wurtzite GaN, defect pair of substitutional Ca on the Ga site and substitutional In on the Ga site (Ca_{Ga}–In_{Ga}), charge +1, spin 1, about Cs symmetry, nucleus: Ga with 4 N at 1.91 to 1.99 Å, 1.99 Å from the atom with the most spin, mean of 2 alike; r²SCAN on HSE06 geometries; ⁶⁹Ga quadrupole coupling constant: 20.6 MHz; integrated spin magnetization in the atom's Voronoi volume: -0.005 electrons
β-Ga₂O₃ in C2/m, defect pair of substitutional Ge on the Ga site and an O interstitial (Ge_{Ga}–Oᵢ), charge 0, spin 1/2, on the Ga site with 4 O at a mean 1.84 Å, about C1 symmetry, nucleus: Ga with 6 O at 1.94 to 2.10 Å, 2.9 Å from the atom with the most spin; r²SCAN on HSE06 geometries (remark: this charge is never the stable one); ⁶⁹Ga quadrupole coupling constant: 11.8 MHz; integrated spin magnetization in the atom's Voronoi volume: -0.004 electrons